BiNa2Rb (Pmmn, No. 59)
functional: TASK
me*: 0.19 m_e

Ni4Fe5Si3 (C2/m, No. 12)
functional: PBEsol+DMFT
maximum dynamically screened moment of a d shell in the paramagnetic state: 2.267 μB
largest equal-time local magnetic moment of any d shell: 2.560 μB

Be2Hg2MgSe5 (I-4m2, No. 119)
functional: hybrid DFT (HSE06)
volumetric mass density: 5.959 g cm⁻³
mean nearest-neighbour distance: 2.438 Å
cell parameter a: 3.974 Å
cell parameter along the c axis: 29.59 Å
average distance from the Be site to its 4 nearest neighbors: 2.306 Å

Nb3WC2N2 (P3m1, No. 156)
functional: vdW-DF3-opt2
formation energy per atom: -0.77 eV/atom

Mn3Ir (I4/mmm)
functional: DFT (r2SCAN)
remark: doubtful
net spin moment: 0.90 Bohr magnetons per atom

Au4Sc3 (I4/mmm, No. 139)
functional: MACE-MPA-0 (machine-learned potential)
lowest zone-center optical phonon frequency (negative if imaginary): 50.02 1/cm

CuCa2O3 (Immm, No. 71), at 20 GPa
functional: DFT (r2SCAN)
density of states N(E) averaged over approximately EF ± 0.2 eV: 0.107 states/eV per atom

MgPbSeTe (Pmn2_1, No. 31)
functional: SCAN
formation energy per atom: -0.82 eV/atom

GaAlNAs (Pmm2, No. 25), Pmm2 configuration, 22% heteroatomic pairs
functional: DFT (r2SCAN)
formation energy per atom: -0.48 eV/atom

PdO2F2 (P-1, No. 2)
functional: HSE06+D3(BJ)
theoretical smallest direct gap: 2.182 eV

NbGeC2 (P3m1, No. 156), ε_biax = -2% in the (0001) plane
functional: DFT (PBEsol)
V/N: 12.6 Å^3/atom

Zn3Mg4O7 (R3m, No. 160)
functional: DFT (r2SCAN)
direction-averaged hole mass mh (harmonic mean): 1.256 m_e
E_rel (reference: R-3m ordering, 14% unlike pairs): -0.965 meV/atom